Computed values

| Compound | Symmetry | System | Method | Remark | Density of states within about 0.2 eV of the Fermi energy [states/eV per atom] |
|---|---|---|---|---|---|
| AlCu | - | thin film exposing the (11$\bar{2}$0) face, around 8 Å thick, {110} surface in the parent cubic setting, substitutional Ag on the outermost Cu sites | DFT (PBE) | doubtful | 0.462 |
| ScTaC2 | R-3m | (11-20) surface, 6.3 Å film | RPBE | - | 0.185 |